r2SCAN+U gives UCrF₆ (C2/m) an effective density of valence states at 300 K of 4.2e+20 per cm³ and a distance to the next valence band of its spin of 0.87 eV.
r2SCAN+rVV10 predicts that C₈H₁₆Cl₂O₄Pu (P1̄) has an effective density of valence states at 300 K of 5.1e+20 per cm³, a distance to the next valence band of its spin of 0.01 eV and a distance to the valence top of the other spin of 0.10 eV.
r2SCAN+rVV10 predicts that K2AgU2Se6 (C2/m) has an effective density of valence states at 300 K of 6.6e+19 per cm³, a distance to the next valence band of its spin of 0.57 eV and a distance to the valence top of the other spin of 0.70 eV.
r2SCAN+rVV10 predicts that PaInBr₆ (C2/m) has an effective density of valence states at 300 K of 6.9e+19 per cm³ and a distance to the next valence band of 0.73 eV.
r2SCAN+rVV10 gives C₉H₁₆ClCuNO₈ (P1̄) an effective density of valence states at 300 K of 4.4e+20 per cm³, a distance to the next valence band of its spin of 0.31 eV and a distance to the valence top of the other spin of 0.17 eV.
r2SCAN+U gives Co₂Ba₂FrF₉ (R3m) an effective density of valence states at 300 K of 4.3e+21 per cm³, a distance to the next valence band of its spin of 0.00 eV and a distance to the valence top of the other spin of 0.00 eV.
r2SCAN+rVV10 predicts that NpBa₂Se₄ (Pbam) has an effective density of valence states at 300 K of 9e+19 per cm³, a distance to the next valence band of its spin of 0.00 eV and a distance to the valence top of the other spin of 0.27 eV.
r2SCAN+U+rVV10 predicts that Fe₂CoTlBr₈ (P1) has an effective density of valence states at 300 K of 2.8e+20 per cm³, a distance to the next valence band of its spin of 0.64 eV and a distance to the valence top of the other spin of 0.39 eV.
r2SCAN+rVV10 gives LiNaSbCl₆ (P3̄1c) an effective density of valence states at 300 K of 1.8e+21 per cm³, a distance to the next valence band of its spin of 0.00 eV and a distance to the valence top of the other spin of 1.54 eV.
r2SCAN+rVV10 predicts that NpTl₂Br₆ (P3̄1m) has an effective density of valence states at 300 K of 1.1e+19 per cm³, a distance to the next valence band of its spin of 0.37 eV and a distance to the valence top of the other spin of 0.45 eV.
DFT-r2SCAN predicts that Eu₂SF₂ (P3̄m1) has an effective density of valence states at 300 K of 2.7e+21 per cm³ and a distance to the next valence band of its spin of 0.00 eV.
DFT-r2SCAN predicts that CuZnPu2O8 (Cmmm) has an effective density of valence states at 300 K of 2.4e+20 per cm³, a distance to the next valence band of its spin of 0.04 eV and a distance to the valence top of the other spin of 0.41 eV.